Computed values

monoclinic Ag₂HgSnS₃Se (Cm), uniaxially strained by +2% along [010] by hybrid DFT (HSE06) => computed band-gap energy 0.86 eV